DFT results

With r2SCAN meta-GGA, we obtain for Ca2Pd3Ga4 (Fmmm) a reflectance at 450 nm of 60 %, a reflectance at 550 nm of 65 %, a reflectance at 633 nm of 68 % and a reflectance at 650 nm of 69 %.
With r2SCAN meta-GGA, we obtain for V2GaN (P63/mmc) a reflectance at 450 nm of 49 %, a reflectance at 550 nm of 51 %, a reflectance at 633 nm of 51 % and a reflectance at 650 nm of 52 %.
With r2SCAN meta-GGA, we obtain for Ti2YSi4 (#71) a reflectance at 450 nm of 43 %, a reflectance at 550 nm of 49 %, a reflectance at 633 nm of 54 % and a reflectance at 650 nm of 55 %.
Calculations on Sc2MgZnGa2 (P-6m2) with r2SCAN meta-GGA yield a reflectance at 450 nm of 39 %, a reflectance at 550 nm of 48 %, a reflectance at 633 nm of 52 % and a reflectance at 650 nm of 53 %.
Calculations on ZnRh2Co (#123) with r2SCAN meta-GGA yield a reflectance at 450 nm of 62 %, a reflectance at 550 nm of 62 %, a reflectance at 633 nm of 64 % and a reflectance at 650 nm of 65 %.
Calculations on CaRh4As12 (Im-3) with r2SCAN meta-GGA yield a reflectance at 450 nm of 52 %, a reflectance at 550 nm of 52 %, a reflectance at 633 nm of 47 % and a reflectance at 650 nm of 47 %.
With r2SCAN meta-GGA, we obtain for In3Ag3Sr (#59) a reflectance at 450 nm of 65 %, a reflectance at 550 nm of 64 %, a reflectance at 633 nm of 70 % and a reflectance at 650 nm of 71 %.
With r2SCAN meta-GGA, we obtain for TiKS2 (#160) a reflectance at 450 nm of 23 %, a reflectance at 550 nm of 19 %, a reflectance at 633 nm of 17 % and a reflectance at 650 nm of 16 %.
With r2SCAN meta-GGA, we obtain for NdIrSi (P213) a reflectance at 450 nm of 49 %, a reflectance at 550 nm of 50 %, a reflectance at 633 nm of 54 % and a reflectance at 650 nm of 54 %.
Calculations on Al3TiHf2 (#194) with r2SCAN meta-GGA yield a reflectance at 450 nm of 54 %, a reflectance at 550 nm of 50 %, a reflectance at 633 nm of 55 % and a reflectance at 650 nm of 56 %.
Calculations on Al2Ag4MgY (#166) with r2SCAN meta-GGA yield a reflectance at 450 nm of 50 %, a reflectance at 550 nm of 48 %, a reflectance at 633 nm of 67 % and a reflectance at 650 nm of 70 %.
With r2SCAN meta-GGA, we obtain for NiYB4 (#139) a reflectance at 450 nm of 43 %, a reflectance at 550 nm of 48 %, a reflectance at 633 nm of 50 % and a reflectance at 650 nm of 51 %.
Calculations on BiCa3Te4 (#139) with r2SCAN+rVV10 yield a reflectance at 450 nm of 25 %, a reflectance at 550 nm of 13 %, a reflectance at 633 nm of 34 % and a reflectance at 650 nm of 48 %.
Calculations on Ga3IrSc (#221) with r2SCAN meta-GGA yield a reflectance at 450 nm of 48 %, a reflectance at 550 nm of 50 %, a reflectance at 633 nm of 48 % and a reflectance at 650 nm of 48 %.
Calculations on Al20Cr2Pr (#227) with r2SCAN meta-GGA yield a reflectance at 450 nm of 65 %, a reflectance at 550 nm of 70 %, a reflectance at 633 nm of 72 % and a reflectance at 650 nm of 72 %.
Calculations on ReY2C2 (#62) with r2SCAN meta-GGA yield a reflectance at 450 nm of 43 %, a reflectance at 550 nm of 40 %, a reflectance at 633 nm of 41 % and a reflectance at 650 nm of 42 %.